Calculated properties

Zr2TiO6 (space group C2/c, no. 15) by r²SCAN => formation energy -3.55 eV/atom
LaVS4 (space group I41/acd, no. 142) by r2SCAN+rVV10 => formation energy -1.56 eV/atom
ordered Hg0.5Zn0.5O (space group R-3m, no. 166) by r²SCAN => formation energy -0.96 eV/atom
Bi2VTe5 (space group Pm, no. 6) by r2SCAN+rVV10 => formation energy -0.28 eV/atom